Calculated properties

Si dangling bond back-bonded to three O atoms near the interface of SiO₂ on Si₀.₅Ge₀.₅(001) strained to Si, 3.6 Å into the amorphous SiO2 from interface 2, total charge 0, reaction: Si-Cl + H2O → Si-OH + HCl by RPBE (remark: one path at one site in one model; the reactants have a lower arrangement; not checked against measurements) -> energy of the initial state relative to the neutral passivated site alone and H2O in the gas 0.59 eV
silicon dangling bond back-bonded to three oxygen atoms near the interface of SiO₂ with Si(001), 3.1 Å into the amorphous SiO2 from interface 1, total charge 0, reaction: Si-Cl + H2O → Si-OH + HCl by HSE06 (remark: one path at one site in one model; the reactants have a lower arrangement; not checked against measurements) -> energy of the initial state relative to the neutral passivated site alone and H2O in the gas 0.44 eV